First-principles data

CNH₂* → NH₂* + C* on Si-terminated PtSi(011) (b < a < c setting)
functional: optB88-vdW//rev-vdW-DF2
remark: not checked against measurements; the surface itself rearranges
ΔE_rxn (species adsorbed separately): 0.26 eV